Calculated properties

At the r2SCAN meta-GGA level, HfCs$_{2}$Br$_{5}$I [I4mm] (-1% (110) biaxial strain) (remark: doubtful) shows an electron effective mass of 1.51 m_e. At the DFT (PBEsol) level, ordered In$_{0.5}$Al$_{0.5}$Se [R$\bar{3}$m] shows a volume of 23 Å³/atom. According to r2SCAN meta-GGA, LaRuC2 [Cmcm] (+3% shear strain between [001] and [100]) has a mean distance to the nearest neighbour of 1.876 Å, a shortest distance from Ru to its first shell of neighbours of 2.118 Å and a longest distance from Ru to its first shell of neighbours of 2.192 Å. According to r²SCAN+rVV10, 2H-WTe$_{2}$ (+0.75% [11$\bar{2}$0] uniaxial strain) has a volume of 26 Å³/atom. At the DFT (PBEsol) level, Pd$_{2}$USi$_{2}$ [I4/mmm] shows a formation energy of -0.6 eV/atom. At the MVS level, CsRhS2 [R3m] shows an electron effective mass of 0.57 m_e. At the r2SCAN meta-GGA level, La6CoSn2 [P-62m] shows a lattice constant a of 8.464 Å, a lattice constant c of 4.475 Å, a density of 6.757 g/cm³, a mean distance to the nearest neighbour of 3.170 Å, a shortest distance from Co to its first shell of neighbours of 2.912 Å and a longest distance from Co to its first shell of neighbours of 2.912 Å. According to BLYP, In$_{2}$Ni$_{3}$PtZr$_{2}$ [P$\bar{4}$m2] has a volume of 17 Å³/atom. According to r2SCAN meta-GGA, Ta$_{2}$Ca$_{2}$O$_{7}$ [Fd$\bar{3}$m] (-0.5% [110] uniaxial strain) has a hole mass (harmonic mean over directions) of 1.696 m_e, an energy relative to the unstrained cell of 0.338 meV/atom and a uniaxial stress, positive in tension of -1.382 GPa. At the r2SCAN meta-GGA level, OsCsF$_{6}$ [R$\bar{3}$m] (+1% [1$\bar{1}$00] uniaxial strain) (remark: doubtful) shows an electron effective mass of 5.51 m_e. At the HSE06 hybrid DFT level, CoRu$_{7}$Ta$_{2}$ [P3m1] (remark: doubtful) shows a volume of 14 Å³/atom. At the SevenNet-0 (machine-learned potential) level, LiBa4Nb3O12 [Im-3m] shows a bulk modulus of 122 GPa. According to DFT (PBEsol), UCsO$_{3}$Br [P2$_{1}$/m] has a static dielectric constant of 11. At the r²SCAN+rVV10 level, TaNb2WSe8 [P-6m2] shows a density of 7.432 g/cm³, a mean distance to the nearest neighbour of 2.583 Å, a lattice constant a of 3.421 Å, a lattice constant c of 26.06 Å and a mean distance from the Se site to its 3 nearest neighbours of 2.583 Å. At the WC level, Ga$_{2}$BaGeO$_{6}$ [R3] (R3 site ordering, fraction of unlike pairs = 33%) shows a hole mass (harmonic mean over directions) of 1.496 m_e. At the PET-OMat-S (machine-learned potential) level, CrIr2Rh [P4/mmm] shows an elastic constant C44 of 238.9 GPa, a Poisson's ratio (Hill average) of 0.224, a longitudinal speed of sound in a polycrystal of 5.715 km/s, a transverse speed of sound in a polycrystal of 3.408 km/s and an elastic Debye temperature of 468.2 K. According to PBE0, ordered CsLaTe$_{0.5}$Se$_{1.5}$ [P3m1] (+1% (11$\bar{2}$0) biaxial strain) has a calculated band gap of 3.0 eV. At the r2SCAN meta-GGA level, Cu$_{2}$Cd$_{3}$Ca$_{2}$ [C2/m] shows a density of 5.939 g/cm³, a mean distance to the nearest neighbour of 2.777 Å, a lattice constant a of 10.28 Å, a lattice constant b of 4.364 Å, a lattice constant c of 7.448 Å and a β of the conventional cell of 114.3 °. According to PET-OMAD-S (machine-learned potential), RhKS$_{2}$ [R3m] has an elastic constant C44 of 30.76 GPa, a Poisson's ratio (Hill average) of 0.285, a longitudinal speed of sound in a polycrystal of 5.162 km/s, a transverse speed of sound in a polycrystal of 2.831 km/s and an elastic Debye temperature of 348.9 K. At the PET-OMat-S (machine-learned potential) level, Sr2YInTe4 [P2/m] shows a shear modulus (Hill average) of 19.91 GPa, a Young's modulus (Hill average) of 49.37 GPa, a Poisson's ratio (Hill average) of 0.240, a longitudinal speed of sound in a polycrystal of 3.355 km/s, a transverse speed of sound in a polycrystal of 1.962 km/s and an elastic Debye temperature of 196.7 K. At the PBEsol+DMFT level, Ti$_{3}$SiC [Pm$\bar{3}$m] shows a largest lasting moment of a d shell in the paramagnet of 0.186 μB, a largest instantaneous moment of a d shell of 1.610 μB and a mass enhancement of the quasiparticles of 1.200. According to r2SCAN meta-GGA, GaInZn$_{2}$MgO$_{6}$ [Pm] (+1.5% (001) biaxial strain) has an electron effective mass of 0.23 m_e. At the HSE06 hybrid DFT level, CTe$_{2}$ [Pbcn] (at 2 GPa) (remark: doubtful: it includes the strain energy of another functional's geometry) shows an enthalpy relative to the P42/mnm structure of -31.33 meV/atom. According to MACE-MPA-0 (machine-learned potential), CuCo$_{3}$MoTa [R3m] (remark: without LO-TO splitting) has a highest zone-center phonon of 357 cm-1.